reaction Ru(CF3C(O)CC(CF3)O)(hfac)(CO)2* → Ru(hfac)(CO)2* + CF3C(O)CC(CF3)O* on Ru(0001), hfac: hexafluoroacetylacetonate by harmonic transition-state theory on RPBE//rev-vdW-DF2 (remark: close to its periodic image, so may depend on the cell's size) -> log10(k_f/s⁻¹) at 200 °C 5.0, log10(k_f/s⁻¹) at 300 °C 6.3, log10(k_f/s⁻¹) at 400 °C 7.3, base-10 logarithm of the per-site reverse rate constant in s⁻¹ at 300 °C and unit coverages -2.0
B–H bond scission of BH* to B* + H* over Mo(321) by harmonic transition-state theory on optB88-vdW//rev-vdW-DF2 (remark: the same calculation in rev-vdW-DF2 missed its lab check on barriers) -> log10(k_f/s⁻¹) at 200 °C 9.1, log10(k_f/s⁻¹) at 300 °C 9.8, log10(k_f/s⁻¹) at 400 °C 10.3, base-10 logarithm of the per-site reverse rate constant in s⁻¹ at 300 °C and unit coverages 9.3
reaction tmeda* → CH3N(CH3)CH2CHN(CH3)CH3* + H* on Ni-terminated δ-Ni2Si(100) (axes b < a < c), tmeda: tetramethylethylenediamine by harmonic transition-state theory on r²SCAN+rVV10//rev-vdW-DF2 (remark: the same calculation in rev-vdW-DF2 missed its lab check on barriers) -> log10(k_f/s⁻¹) at 200 °C 3.0, log10(k_f/s⁻¹) at 300 °C 4.8, log10(k_f/s⁻¹) at 400 °C 6.2, base-10 logarithm of the per-site reverse rate constant in s⁻¹ at 300 °C and unit coverages 6.2, log10 of the reactive sticking probability at 300 °C 0.0
AlFI₂* → AlFI* + I* on Al/Co-terminated CoAl(110) by harmonic transition-state theory on RPBE//rev-vdW-DF2 (remark: an adsorbate has partly split) -> log10(k_f/s⁻¹) at 200 °C 11.0, log10(k_f/s⁻¹) at 300 °C 11.2, log10(k_f/s⁻¹) at 400 °C 11.4